Crystal	System	Functional	Remark	net GPC (Al, 300 °C) [atoms/nm²]	net GPC (Ru, 300 °C) [atoms/nm²]
thermal ALD of RuAl on Al-terminated RuAl(100) using RuCl₄, Al(CH₃)₃ and H₂ in sequence	doses: 10 Pa for 2 s then 100 Pa for 10 s then 100 Pa for 10 s, with 5 s purges	a mean-field microkinetic model on rev-vdW-DF2 (worse than guessing on published processes)	this model missed its lab check; growth from the precursor alone may be false; saturation is unsure, as dense layers rebuild the surface; unlimited, CVD-like growth from an endless supply of gas, with solid C favoured; not yet steady	3.5	2.7